At the r²SCAN level, orthorhombic NiPtCo2 in Amm2 (under biaxial strain of -3% in the (100) plane) (remark: doubtful: the average over energy may be far from the value at the Fermi level itself, and can even change the other way) shows a DOS near EF (about ±0.2 eV) of 0.798 states/eV per atom and an electron spin polarization in an energy window around EF of -67.56 %.

According to r²SCAN, tetragonal WAs in I41md (lattice parameters set to WP values) has a DOS near EF (about ±0.2 eV) of 0.513 states/eV per atom and a mean magnitude of the group velocity on the Fermi surface of 4.842 10⁵ m/s.

According to PBEsol, HfZr5GaSb2 in Amm2 (-2% biaxial strain in the (001) plane) has a DOS near EF (about ±0.2 eV) of 0.335 states/eV per atom, a strain energy per atom of 11.76 meV per atom and an average in-plane normal stress (+ tensile, − compressive) of -4.489 GPa.

According to vdW-DF, rhombohedral AlZnCuBa in R3m has a DOS near EF (about ±0.2 eV) of 0.591 states/eV per atom and a mean magnitude of the group velocity on the Fermi surface of 4.722 10⁵ m/s.

At the SOGGA level, orthorhombic AlCu4Ag2 in Imm2 shows a DOS near EF (about ±0.2 eV) of 0.279 states/eV per atom.

According to r²SCAN, rhombohedral Ni2IrGe4 in R-3m has a DOS near EF (about ±0.2 eV) of 0.325 states/eV per atom.

At the WC level, Ba2WCuO6 in I4/mmm (+2% biaxial strain in the (001) plane) (remark: doubtful: the run may have ended in a false, metastable or unconverged electronic or spin state) shows a DOS near EF (about ±0.2 eV) of 0.357 states/eV per atom and a highest spin moment of any atom of 0.000 μB.

At the LDA level, monoclinic TaBiS4 in C2/m shows a DOS near EF (about ±0.2 eV) of 0.129 states/eV per atom.

At the PBEsol level, Sn3S4SeTe in P3m1 shows a DOS near EF (about ±0.2 eV) of 0.187 states/eV per atom.

At the r²SCAN-L level, tetragonal Ir3FeTa4 in I4/mmm (lattice parameters set to Hf4FeIr3 values) shows a DOS near EF (about ±0.2 eV) of 0.920 states/eV per atom, an electron spin polarization in an energy window around EF of 2.47 % and a highest spin moment of any atom of 2.042 μB.

At the r²SCAN+rVV10 level, monoclinic Pt5Ru in C2/m (under 16 GPa pressure) shows a DOS near EF (about ±0.2 eV) of 1.294 states/eV per atom.

According to r²SCAN, Ti2Nb2C3 in C2/m (on the lattice of W2Nb2C3) has a DOS near EF (about ±0.2 eV) of 0.369 states/eV per atom.

At the LDA level, tetragonal Al4Co2RhRu in I4/mmm (under biaxial strain of -0.75% in the (001) plane) shows a DOS near EF (about ±0.2 eV) of 0.280 states/eV per atom.

According to LDA, orthorhombic CoIrMnV in Pmmm has a DOS near EF (about ±0.2 eV) of 0.946 states/eV per atom, a mean magnitude of the group velocity on the Fermi surface of 3.647 10⁵ m/s, an electron spin polarization in an energy window around EF of -5.22 %, a shear modulus (VRH average) of 160.2 GPa, a Hill-averaged Young's modulus of 407.1 GPa and a highest spin moment of any atom of 1.300 μB.

At the PBEsol level, tetragonal BiNiAu6 in P4/mmm (lattice parameters set to Pd6NiBi values) shows a DOS near EF (about ±0.2 eV) of 0.358 states/eV per atom, a shear modulus (VRH average) of 35.67 GPa, a Hill-averaged Young's modulus of 103.0 GPa, a C11 of 327.7 GPa, a C12 of 290.3 GPa and a C13 of 293.5 GPa.

At the PBEsol level, Cr7Ge in I4/mmm (remark: doubtful) shows a DOS near EF (about ±0.2 eV) of 0.675 states/eV per atom, an electron spin polarization in an energy window around EF of -10.07 % and a highest spin moment of any atom of 0.791 μB.

At the rev-vdW-DF2 level, monoclinic Nb2PtSe6 in C2/m shows a DOS near EF (about ±0.2 eV) of 0.551 states/eV per atom.

According to r²SCAN, tetragonal ZnNaSb in P4/nmm (+3% (001) biaxial strain, out-of-plane dimension fixed) has a DOS near EF (about ±0.2 eV) of 0.114 states/eV per atom, a strain energy per atom of 11.50 meV per atom and an average in-plane normal stress (+ tensile, − compressive) of 2.366 GPa.

At the GFN1-xTB (tight binding) level, trigonal Pt2NbSSe5 in P3m1 shows a DOS near EF (about ±0.2 eV) of 0.949 states/eV per atom.

At the PBEsol level, Bi2MnAlO6 in P4/mmm shows a DOS near EF (about ±0.2 eV) of 0.373 states/eV per atom, an electron spin polarization in an energy window around EF of -62.46 % and a highest spin moment of any atom of 2.774 μB.

At the HSE06 level, FeGa2Al6 in P-62m shows a DOS near EF (about ±0.2 eV) of 0.245 states/eV per atom, an electron spin polarization in an energy window around EF of -3.87 %, a shear modulus (VRH average) of 36.02 GPa, a Hill-averaged Young's modulus of 94.43 GPa, a C11 of 137.2 GPa and a C12 of 64.27 GPa.

At the r²SCAN+rVV10 level, monoclinic Fe3Se4 in C2/m shows a DOS near EF (about ±0.2 eV) of 0.521 states/eV per atom, an electron spin polarization in an energy window around EF of -16.03 % and a highest spin moment of any atom of 1.708 μB. In experiments on it, the ordered moment is 2.89 μB (monoclinic, pseudo NiAs type, powder, for Fe, 4.2 K, Fe(1) site, 2(c), neutron diffraction).

According to r²SCAN, ScCo3B2 in P6/mmm has a DOS near EF (about ±0.2 eV) of 0.505 states/eV per atom.

According to r²SCAN, tetragonal CuNb3 in P4/nmm has a DOS near EF (about ±0.2 eV) of 0.849 states/eV per atom.

At the SOGGA level, orthorhombic PdPtCo2 in Pmmm (lattice parameters set to Co2PtCu values) shows a DOS near EF (about ±0.2 eV) of 1.007 states/eV per atom, a mean magnitude of the group velocity on the Fermi surface of 3.529 10⁵ m/s, an electron spin polarization in an energy window around EF of -61.61 %, a highest spin moment of any atom of 1.747 μB, an E_MCA (positive: easy axis, negative: easy plane) of 0.332 meV per atom and an E_MCA/V (easy axis positive) of 4.492 MJ/m³.

At the HSE06 level, hexagonal In2S in P63/mmc (remark: doubtful) shows a DOS near EF (about ±0.2 eV) of 0.233 states/eV per atom.

According to r²SCAN, trigonal Ni3Co5Pt2 in P3m1 (under 20 GPa pressure) has a DOS near EF (about ±0.2 eV) of 0.872 states/eV per atom, an electron spin polarization in an energy window around EF of -69.34 % and a highest spin moment of any atom of 1.981 μB.

According to PBEsol, tetragonal CoFe6Mn in P4/mmm (+1.5% [001] uniaxial strain, lateral dimensions fixed) has a DOS near EF (about ±0.2 eV) of 1.004 states/eV per atom, an electron spin polarization in an energy window around EF of 34.02 %, a highest spin moment of any atom of 2.294 μB, a strain energy per atom of 2.110 meV per atom and a uniaxial stress σ (positive in tension) of 4.308 GPa.

At the r²SCAN level, trigonal Au2Cu7 in P-31m shows a DOS near EF (about ±0.2 eV) of 0.264 states/eV per atom.

At the PBEsol level, tetragonal Al2PtNi in P4/mmm (lattice parameters set to RhPtAl2 values) shows a DOS near EF (about ±0.2 eV) of 0.471 states/eV per atom, a mean magnitude of the group velocity on the Fermi surface of 6.063 10⁵ m/s and a highest spin moment of any atom of 0.000 μB.

At the PBEsol level, RuSi2 in Fm-3m shows a DOS near EF (about ±0.2 eV) of 0.732 states/eV per atom and a mean magnitude of the group velocity on the Fermi surface of 5.779 10⁵ m/s.

According to optB88-vdW, monoclinic MnTiTe4 in C2/m has a DOS near EF (about ±0.2 eV) of 0.456 states/eV per atom, an electron spin polarization in an energy window around EF of 56.10 % and a highest spin moment of any atom of 3.308 μB.